Calculated properties

* amorphous InGaZnO_x (In/Ga/Zn molar ratio 4/2/3), O atom (neighbours Ga at 1.85 Å (which has 4 O), In at 2.14 Å (6 O), In at 2.26 Å (6 O); 2.76 Å from the defect) at an O vacancy with one H 2.8 Å away (charge 0; as H on metal; the missing O was bonded to 2 In and 1 Ga; the metals nearest to the vacant site are Ga at 1.8 Å, Ga at 2.3 Å, In at 2.4 Å, Zn at 2.5 Å and In at 2.9 Å): r²SCAN (remark: not checked against measurements; a learned potential made the glass; it may ionize in a larger cell; this form is never the stable one in HSE06) ¹⁷O isotropic hyperfine coupling constant -39.1 MHz, ¹⁷O hyperfine tensor eigenvalue closest to zero -32.3 MHz, ¹⁷O HFC tensor principal value of intermediate magnitude -32.8 MHz, ¹⁷O hyperfine principal value (largest in magnitude) -52.1 MHz
* bare Pt(111), surface Pt atom (bonded to 9 Pt, and to Cl of the adsorbate; 0.1 Å above the adsorbate-free surface's top heavy atom) beside reacted ClF3 (split into ClF (on Pt) and 2 × F (on Pt)), coverage 0.94 per nm²: r2SCAN on r2SCAN+rVV10 geometries (remark: other products may be lower) net Bader charge of the platinum atom in the ground state 0.09 e, QTAIM charge of Pt in the presence of the core hole, including the hole's charge 0.12 e
* gas-phase dissociative ionization e⁻ + IrCp(vtms) → IrCp⁺ + SiMe3(vinyl) + 2 e⁻, vtms: vinyltrimethylsilane: r2SCAN-D4//ωB97X-D3(BJ) (remark: not checked against measurements) 0 K thermochemical threshold energy 10.06 eV
* amorphous HfO2 with 6.7 F per nm², surface Hf atom (bonded to 3 O and 3 F, and to O of the adsorbate; 2.7 Å below the adsorbate-free surface's top heavy atom) beside intact adsorbed MeOH, coverage 0.84 per nm²: r2SCAN ΔSCF on r2SCAN+rVV10 geometries (remark: its lab check passed, but had no case like this; one small patch, and a learned potential made the glass; the surface is metastable, as it has a lower form; its calibration, in a metal, may not carry over; a bond of the surface opens; less sure for a transition metal in a compound) Hf 4f7/2 core-level binding energy (CLBE, from the surface's pre-adsorption vacuum level, aligned to one measured peak) 22.57 eV
* Sn(N(CH$_3$)$_2$)4 + CH$_3$OH → Sn(N(CH$_3$)$_2$)3(CH$_3$O) + HN(CH$_3$)$_2$ (gas phase): ωB97X-D3(BJ) activation entropy at 298 K and 1 bar relative to the separated reactants on the singlet surface -170.9 J/(mol K), change in zero-point energy on going from the free reactants to the singlet transition state -1.3 kJ mol⁻¹
* Sc at the Σ11 (332)[1-10] symmetric tilt grain boundary in bcc Mo, most stable site, one solute atom per 0.93 nm²: r²SCAN nearest Mo neighbor distance of the Sc solute 2.79 Å, Bader charge on the Sc solute atom 1.44 e, Sc solute Voronoi volume 18.9 Å^3
* rhombohedral molybdenum(IV) sulfide, interstitial Ar: DD-RSH-CAM (remark: a lower state may be missing; this method missed its lab check) single stable charge state of the dopant 0.00 e
* amorphous indium zinc oxide with an atomic In:Zn ratio of 2:1, Zn atom (with a share of the trapped electrons; neighbours O at 1.89, 1.90 and 2.01 Å; nearest metal In at 2.73 Å; 2.32 Å from the defect) at interstitial H (charge -1; as a hydroxyl; nearest metals Zn at 2.3 Å, Zn at 2.4 Å, Zn at 2.7 Å, In at 2.7 Å and In at 3.0 Å): r²SCAN (remark: such values missed their lab check; a learned potential made the glass; it may ionize in a larger cell; metals trap two of the electrons, and in HSE06 such forms are almost never as stable as charge +1) ⁶⁷Zn NMR quadrupolar coupling parameter C_Q -30.4 MHz, asymmetry parameter of the nuclear quadrupole interaction 0.88
* reaction Ni(tmeda)Cl2(g) + 6 [AlH(CH3)2]2(g) → NiAl3(s) + 7 Al(CH3)3(g) + 2 Al(CH3)2Cl(g) + CH3N(CH3)CH2CH2NCH2(g) + 13/2 H2(g), tmeda: tetramethylethylenediamine: ωB97M(2) with measured sublimation enthalpies and rev-vdW-DF2's formation energy of the solid (remark: the same calculation in ωB97M-V missed its lab check) reaction enthalpy at 298 K 2.13 eV
* hafnium zirconate (Pc), substitutional La on the Zr site neighboring substitutional Y on the Hf site, an ordered alloy, in its lowest form at each charge: HSE06 (remark: the pair may not be bound; not checked against measurements) CTL (0/-2) referenced to the valence band edge, cell volume changed hydrostatically by -1.5% 1.105 eV, CTL (0/-2) referenced to the valence band edge, cell volume changed hydrostatically by +1.5% 1.085 eV, CTL (0/-2) referenced to the valence band edge, -2% in-plane biaxial strain on (001) 1.160 eV, CTL (0/-2) referenced to the valence band edge, +2% in-plane biaxial strain on (001) 1.031 eV, (0/-2) charge transition level above the VBM at -1% strain under uniaxial stress along [100] 1.074 eV, (0/-2) charge transition level above the VBM at +1% strain under uniaxial stress along [100] 1.109 eV
* nickel monosilicide (Pnma), oxygen trapped by the nickel vacancy, O next to 3 Si, including the vacancy's formation, O taken from O2 gas, removed Ni referred to the pure element: RPBE on rescaled r2SCAN geometries (remark: not checked against measurements) solution energy E$_{sol}$ excluding zero-point energy 0.27 eV, ZPE-corrected solution energy (ZPE from r2SCAN) 0.32 eV
* α-aluminium oxide (R-3c), substitutional Ni on the Al site, net spin 0 μB at charge +1 and 1 μB at charge 0: DD-r2SCAN + one-dimensional multiphonon theory with HSE06 coupling (remark: a lower electronic state was found; other routes probably dominate; such values missed their lab check badly, and real capture can be far faster) direct multiphonon hole capture cross-section at 300 K, charge state 0 3.7e-18 cm²
* β-Si$_3$N$_4$(0001) with 6.0 NH$_2$/nm² and 6.0 NH/nm², band of the scissor of NH2 bonded to Si (the higher in wavenumber of 2 such; one mode per cell) at the reacting site after the step Ru(chd)(CO)3 → Ru(chd)(CO)2* + CO (chd = 1,3-cyclohexadiene), 1.5 nm² cell: r2SCAN+rVV10 (remark: not checked against measurements; the product may have lower forms) absolute IR intensity A per cell (E-field perpendicular to the surface) 21 km/mol
* Al_6 on unpassivated Si(100) p(2×2) (buckled-dimer reconstruction), lowest form found, unreacted with the surface: r2SCAN+rVV10 (remark: this method missed its lab check; the flat form isn't level) fragmentation energy into adsorbed clusters of 4 and 2 atoms -0.64 eV
* TaBr5 adsorbed on Si-terminated TaSi2(10-12) precovered with 13.8 H per nm², 1.53 nm² cell: r2SCAN+rVV10//rev-vdW-DF2 (remark: the same calculation in rev-vdW-DF2 missed its lab check on clean surfaces; it may split as it lands) chemisorption or physisorption energy (negative if bound) -1.16 eV
* hydrogenated amorphous silicon, with 10% H (modelled as H12Si108), reaction Si-Si + CH3OH → Si-OCH3 + H-Si of one molecule with one Si-Si bond, at one 2.43 Å bond picked for a low product, with the attacked Si bonded to 4 Si, and the leaving Si to 4 Si at angles of 62°, 91° and 119° to the bond: rev-vdW-DF2 on r2SCAN+rVV10 geometries (remark: not checked against measurements; a learned potential made the glass; some cells of the glass have a lower form) energy of the unreacted molecule adjacent to the bond vs. the isolated molecule and guest-free glass 1.50 eV
* polar Pca2_1 Hf$_{0.5}$Zr$_{0.5}$O$_2$(001) slab between the Ta faces of two TaC(111) electrodes shorted together, 8 cation planes thick, ordered alloy, rock-salt TaC strained to fit the film, abrupt single-domain model, polarization counted from cubic fluorite, polarized from bottom to top, with one O moved from the film's outermost layer into the electrode at the top interface, one per 79 Å², neutral cell, planes counted from the interface that the polarization points away from: r2SCAN+rVV10 (remark: not checked against measurements; an electrode reconstructed; the defect may be spread over several sites) average Bader charge of the cations in cation plane 7 2.66 e, average Bader charge of the cations in cation plane 8 2.17 e
* amorphous indium gallium oxide with an atomic In:Ga ratio of 1:5, O atom (neighbours Ga at 1.98 Å (which has 5 O), Ga at 1.99 Å (5 O), In at 2.08 Å (4 O)), defect-free, quenched sample 7, 1 eV broadening, energy scale calibrated to ZnO's measured peak: r2SCAN with half a core hole (remark: not checked against measurements; a learned potential made the glass) maximum cross-section σ$_{max}$ of the 1st of 4 O K-edge absorption peaks 0.98 Mb, O K-edge absorption cross section at the 2nd of 4 peaks 0.89 Mb, O K-edge NEXAFS cross section at the 3rd of 4 maxima 1.11 Mb, oxygen K-edge X-ray absorption cross section at peak 4 of 4 0.42 Mb
* Pca2_1 ZrO$_2$ (011) slab in vacuum (8 cation layers), polar axis c, bare: r2SCAN on r2SCAN+rVV10 geometries (remark: not checked against measurements) energy of the parent bulk crystal relative to the bulk monoclinic (P21/c) phase 50.0 meV per cation
* C (Fd-3m), Au on C's site, charge +1, spin 1, about C3v symmetry, nucleus: Au with 7 C at 1.90 to 2.52 Å, part of the defect and with the most spin: HSE06 integrated spin magnetization in the atom's Voronoi volume 0.374 electrons, s-orbital spin population in the atom's PAW sphere -0.008 electrons, p-orbital spin population in the atom's PAW sphere 0.314 electrons, N$_d$↑ − N$_d$↓ in the atom's PAW sphere 0.189 electrons
* a-TiSi$_2$O$_6$, one Xe atom, at one cell's lowest site, centred 3.15 Å from the nearest atom of the undisturbed glass, closest contact Xe to O 3.36 Å, at rest: r2SCAN+rVV10 (remark: a learned potential made the glass; bonds of the glass change) net charge on the Xe atom by Bader partitioning 0.04 e, max. atomic displ. (host atoms) 0.69 Å, glass-network distortion energy ΔE$_{dist}$ 0.09 eV, strain energy remaining after removal of the gas 0.08 eV
* amorphous InGaZnO_x (In/Ga/Zn molar ratio 5/1/3), O atom (bonded to 1 Ga and 2 Zn; to 1 In, 1 Ga and 1 Zn without the defect; 2.71 Å from the defect) at interstitial H (charge -1; as a hydroxyl; nearest metals Zn at 2.3 Å, Zn at 2.4 Å, In at 2.5 Å, Zn at 2.7 Å and Ga at 2.8 Å): r²SCAN (remark: such values missed their lab check; a learned potential made the glass; the structure isn't a minimum in HSE06; it may ionize in a larger cell; metals trap two of the electrons, and in HSE06 such forms are almost never as stable as charge +1; includes a lasting rearrangement of the glass) C_Q (e²qQ/h) of ¹⁷O 3.86 MHz, asymmetry parameter of the nuclear quadrupole interaction 0.76
* perovskite SrZrO$_3$ supercell of 8 formula units with 1 Zr replaced by Y and another 1 by Ta, lowest arrangement found, stress-free, space group P-1, pseudocubic axes a ≤ b ≤ c: r2SCAN+rVV10 (remark: not checked against measurements) a-axis length 4.099 Å, lattice constant b 4.106 Å, c-axis lattice constant 4.113 Å, volume per formula unit 69.21 Å^3, mean metal–anion–metal bridging angle between octahedra 155.1 degrees, maximum lattice angle deviation from 90° 0.5 degrees
* amorphous gallium zinc oxide with an atomic Ga:Zn ratio of 5:1, O atom (bonded to 2 Ga and 1 Zn at 1.84 to 2.11 Å), defect-free, quenched sample 4: HSE06 on r2SCAN geometries (remark: such values missed their lab check; a learned potential made the glass) C_Q (e²qQ/h) of ¹⁷O 3.92 MHz
* bilayer of GaSe-type GaInTe2 (Te-In-Ga-Te from the bottom) on GaSe-type GaInTe2 (Te-Ga-In-Te from the bottom) midway between AbbA BccB and AbbA CaaC stacking, sites lettered from the bottom, anions in capitals: HSE06-D3(BJ) on r2SCAN+rVV10 geometries (remark: not checked against measurements; sensitive to the layer spacing, which this method didn't relax) total energy relative to the AbbA BccB-stacked bilayer 32.94 meV per unit cell
* hafnon (hafnium orthosilicate), substitutional La on the Hf site neighboring interstitial H, charge +2, spin 1, about C1 symmetry, nucleus: O with 1 Si at 1.66 Å and 2 Hf at 2.20 to 2.31 Å, 7.76 Å from the atom with the most spin: DD-PBE0 on HSE06 geometries (remark: the defect's images may have set the spin's place) isotropic ¹⁷O HFCC -30.4 MHz, axial component of the ¹⁷O hyperfine tensor, (A∥ − A$_{iso}$)/2 -32.4 MHz, integrated spin magnetization in the atom's Voronoi volume 0.388 electrons
* reaction CoCp(CO)2* → Co(cyclo[CCHCHCHCH])(CO)2* + H* on Co/Si-terminated CoSi(100) precovered with 14.1 Si per nm², 1.56 nm² cell: harmonic transition-state theory on r2SCAN+rVV10//rev-vdW-DF2 (remark: the same calculation in rev-vdW-DF2 missed its lab check on clean surfaces' barriers; the surface itself rearranges; the barrier may be too high, as the path starts above the reactants' lowest state; the slab's lower magnetic state isn't used; may be too fast, as any rise to the separated fragments isn't counted) log10 k$_f$(200 °C) in s⁻¹ 0.0, log10 k$_f$(300 °C) in s⁻¹ 2.5, log10 k$_f$(400 °C) in s⁻¹ 4.3
* amorphous In-Ga oxide (In:Ga = 1:2), Ga atom (bonded to 5 O; 3.95 Å from the defect) at interstitial H (charge -1; as H on metal; nearest metals In at 1.8 Å, In at 2.0 Å, Ga at 2.7 Å, Ga at 2.9 Å and Ga at 3.0 Å): LAK on r2SCAN geometries (remark: such values missed their lab check; a learned potential made the glass; usually not the lowest form at this charge; the sign means little, as η is near 1) C_Q(⁷¹Ga) 16.2 MHz
* the reaction Zr(CH3O)* + H* → Zr* + CH3OH* on Si-terminated ZrSi2(021) (axes c < a < b): rev-vdW-DF2 (remark: this method missed its lab check; the path's real top is probably higher; only an estimate, as no saddle converged) ΔE‡ from the separately adsorbed reactants 2.31 eV
* polar Pca2_1 Hf$_{0.5}$Zr$_{0.5}$O$_2$(001) slab between the O faces of two IrO$_2$(100) electrodes shorted together, 8 cation planes thick, ordered alloy, rutile IrO2 strained to fit the film, abrupt single-domain model, polarization counted from cubic fluorite, with 1/2 O removed and 1/2 F added for each outermost cation at its top interface, polarized away from the top interface, planes counted from the interface that the polarization points away from: r2SCAN+rVV10 (remark: not checked against measurements) out-of-plane polar cation–anion displacement in cation layer 2 0.18 Å, out-of-plane polar cation–anion displacement in cation layer 3 0.22 Å, out-of-plane polar cation–anion displacement in cation layer 4 0.22 Å, out-of-plane polar cation–anion displacement in cation layer 5 0.22 Å, out-of-plane polar cation–anion displacement in cation layer 6 0.22 Å, out-of-plane polar cation–anion displacement in cation layer 7 0.21 Å
* adsorbate-free α-quartz SiO$_2$(0001) terminated by siloxane bridges, etch step (*O)3SiF + H2O(g) → (*O)2SiF(OH) + *OH (H2O breaking the Si-O back bond; once the site has reacted with 1 HF), 1.44 nm² cell: r2SCAN+rVV10 change Δp in the outward component of the cell's electric dipole moment from the starting surface to the activated complex 0.40 e Å, out-of-plane dipole change per cell with the reaction products still adsorbed (relative to the surface before reaction, positive outwards) 0.32 e Å
* the aqueous cleavage of the Ge-Ge bond of Ge(SiH3)2(OH)-GeH3 (a cluster model of SiGe) by HF2⁻, 3 further explicit waters, etchant at 1 mol/L, direct path with no adduct: ωB97M-V/SMD//B3LYP-D4 (remark: this method missed its lab check) electronic energy of the reactant complex relative to the isolated reactants -43.7 kJ mol⁻¹, electronic energy ΔE of the intermediate (scissile bond broken, incoming group attached to the center) with respect to the free reactants 53.1 kJ mol⁻¹, electronic energy change from the isolated reactants to transition state 2 (hydrogen transfer) 70.6 kJ mol⁻¹